V2AlC (No. 160) | r2SCAN | resistivity times mean free path, ρλ (in the basal plane) 8.292 10⁻¹⁶ Ω m² | resistivity times mean free path, ρλ (along c) 31.36 10⁻¹⁶ Ω m²
FrLi3S2 (P-3m1), -1% biaxial strain in the (10-10) plane | r2SCAN+D4+SOC | volume 32.5 Å³ per atom
Zr2Cd3 (No. 129) | MS-PBEl (remark: doubtful) | density of states within about 0.2 eV of the Fermi level 0.679 states/eV per atom
Rb2NaLiSe2 (No. 115), cell parameters taken from Cs2NaLiSe2 | PBEsol | theoretical smallest direct gap 1.938 eV
HfZr3 (No. 25) | PBEsol | density of states within about 0.2 eV of the Fermi level 1.041 states/eV per atom | Drude plasma energy (mean over directions) 3.954 eV | resistivity times mean free path, ρλ (mean over directions) 13.72 10⁻¹⁶ Ω m²
AgInGeO4 (No. 82) | PBEsol | mean electron effective mass 0.25 electron masses
Ti2CuGe (No. 123) | r2SCAN | lattice constant a 3.939 Å | lattice constant c 3.786 Å | density 6.555 g/cm³ | mean distance to the nearest neighbour 2.732 Å
Cd2Si2P3As (No. 5) | r2SCAN | mean distance from the Cd site to its 4 nearest neighbours 2.590 Å
Mg3NP (Pm-3m) | HSE06 | theoretical band gap 2.51 eV
FeTaTe3 (P21/m) | MS-B86bl | net magnetic moment 0.44 μB per atom
ZnScS2 (R-3m) | PBEsol | volume 16.9 Å³ per atom
MgZnO2 (No. 160), -1% biaxial strain parallel to (0001) | GLLB-SC (remark: doubtful) | hole mass (harmonic mean over directions) 0.957 m_e